r2SCAN+rVV10 predicts that NO/GaAs(110), clean surface (coverage 0.74 per nm², intact) has a shortest bond length between an N atom of the adsorbate and an Ga atom of the surface of 2.17 Å and a largest Δr(N–O) upon adsorption of 0.008 Å.